First-principles data

With LDA, we obtain for Ge2CSn3Si2 (space group Cm) (remark: doubtful: it includes the strain energy of another functional's geometry) an excess enthalpy over a mechanical mixture of Cm Ge3Sn3Si2 and Cm C3Sn3Si2 of 50.66 meV per atom.